Computed values

1. TiNb3CN3 in No. 221: GGA-PBEsol lowest optical phonon at the zone centre (negative if imaginary) 158.0 cm⁻¹
2. SrHgIn2Ge in No. 107: PET-MAD-S 1.6 (machine-learned potential) bulk modulus 45 GPa